DFT results

We ran r²SCAN with semicore states on an O atom (bonded to 3 In and 1 Ga at 1.83 to 2.35 Å) in amorphous InGaZnO4 with a low mass density of 5.24 g cm⁻³ (defect-free quenched configuration #7) (remark: such values missed their lab check; a learned potential made the glass) and found that its oxygen-17 quadrupolar coupling C_Q is -2.83 MHz.